DFT results

We ran PBEsol on MgZn3STe3 [Pm] and found that its lattice constant a is 7.279 Å, its lattice constant b is 4.212 Å, its lattice constant c is 7.374 Å, its density is 4.935 g/cm³, its mean distance to the nearest neighbour is 2.502 Å and its β of the conventional cell is 109.0 °.